Computed values

r2SCAN+rVV10 predicts that monoclinic C₁₀H₁₄Cu₂I₂N₄Se₂ (P2₁/c, No. 14) has an electron mass within layers of 3.1 m_e, an electron density of states mass of 4.6 m_e, an effective density of conduction states at 300 K of 2.5e+20 per cm³, a distance to the next conduction band of 0.00 eV, a hole mass of 8.5 m_e and a hole mass within layers of 5.8 m_e.
r2SCAN+rVV10 predicts that orthorhombic AlTe (Fmm2, No. 42) has an electron mass within layers of 0.35 m_e, an electron density of states mass of 0.57 m_e, an effective density of conduction states at 300 K of 1.1e+19 per cm³, a distance to the next conduction band of 0.68 eV, a hole mass of 0.44 m_e and a hole mass within layers of 1.8 m_e.
r2SCAN+rVV10 predicts that triclinic C₂₈H₂₈Br₂Cd₂N₄O₁₀ (P-1, No. 2) has an electron mass within layers of 11 m_e, an electron density of states mass of 5.5 m_e, an effective density of conduction states at 300 K of 3.2e+20 per cm³, a distance to the next conduction band of 0.09 eV, a hole density of states mass of 15 m_e and an effective density of valence states at 300 K of 1.5e+21 per cm³.
r2SCAN+rVV10 gives AuAlSe2 (C2) an electron mass within layers of 0.35 m_e, an electron density of states mass of 0.54 m_e, an effective density of conduction states at 300 K of 1e+19 per cm³, a distance to the next conduction band of 0.06 eV, a hole mass of 1.9 m_e and a hole mass within layers of 1.4 m_e.
r2SCAN+rVV10 gives monoclinic MgTeCl₆ (C2/m, No. 12) an electron mass within layers of 0.69 m_e, an electron density of states mass of 2.5 m_e, an effective density of conduction states at 300 K of 9.9e+19 per cm³, a distance to the next conduction band of 0.37 eV, a hole mass of 1.6 m_e and a hole mass within layers of 1.2 m_e.
r2SCAN+U+rVV10 predicts that monoclinic PbMn₂Br₆ (C2/m, No. 12) has an electron mass within layers of 1.1 m_e, an electron density of states mass of 2.2 m_e, an effective density of conduction states at 300 K of 7.9e+19 per cm³, a distance to the next conduction band of its spin of 0.00 eV, a hole mass of 1.5 m_e and a hole mass within layers of 1.8 m_e.
r2SCAN+rVV10 predicts that orthorhombic GeSbTe (Pnna, No. 52) has an electron mass within layers of 0.53 m_e, an electron density of states mass of 0.61 m_e, an effective density of conduction states at 300 K of 1.2e+19 per cm³, a distance to the next conduction band of 0.07 eV, a hole mass of 0.77 m_e and a hole mass within layers of 0.97 m_e.
r2SCAN+rVV10 predicts that PbSnS2 (Pmc21) has an electron mass within layers of 0.20 m_e, an electron density of states mass of 0.40 m_e, an effective density of conduction states at 300 K of 6.3e+18 per cm³, a distance to the next conduction band of 0.69 eV, a hole mass of 0.54 m_e and a hole mass within layers of 0.42 m_e.
r2SCAN+rVV10 predicts that AuInTe2 (Pbcn) has an electron mass within layers of 0.33 m_e, an electron density of states mass of 0.63 m_e, an effective density of conduction states at 300 K of 1.3e+19 per cm³, a distance to the next conduction band of 0.09 eV, a hole mass of 0.54 m_e and a hole mass within layers of 0.42 m_e.
r2SCAN+rVV10 gives monoclinic KN₂SO₂F₅ (P2₁/m, No. 11) an electron mass within layers of 3.1 m_e, an electron density of states mass of 6.0 m_e, an effective density of conduction states at 300 K of 3.7e+20 per cm³, a distance to the next conduction band of 0.00 eV, a hole mass of 15 m_e and a hole mass within layers of 10 m_e.
r2SCAN+rVV10 predicts that monoclinic EuYbI₄ (P2/m, No. 10) has an electron mass within layers of 0.45 m_e, an electron density of states mass of 0.60 m_e, an effective density of conduction states at 300 K of 1.2e+19 per cm³, a distance to the next conduction band of its spin of 0.15 eV, a distance to the conduction bottom of the other spin of 0.30 eV and a hole density of states mass of 35 m_e.
r2SCAN+rVV10 predicts that orthorhombic UI₂Cl (Cmcm, No. 63) has an electron mass within layers of 0.55 m_e, an electron density of states mass of 0.75 m_e, an effective density of conduction states at 300 K of 1.6e+19 per cm³, a distance to the next conduction band of its spin of 0.04 eV, a distance to the conduction bottom of the other spin of 0.72 eV and a hole mass of 1.9 m_e.